Calculated properties

| formula | space group | functional | result |
|---|---|---|---|
| Ni4Pt5 | P1 | DFT-r2SCAN | slope of ln(magnetic moment) vs. ln(volume) 0.71; modulus of hydrostatic compression 221 GPa |
| CaMg2BiAs | P3m1 | r2SCAN+rVV10 shifted to the HSE06 gap | ordinary-ray index of refraction at a wavelength of 589 nm 3.71; index of refraction for c-polarized light (589 nm) 3.74 |
| Gd2Tl | P63/mmc | DFT-r2SCAN | E_form -0.39 eV/atom |
| Np2Rh3Ir3 | Pmmm | DFT-r2SCAN | E_form -0.54 eV/atom |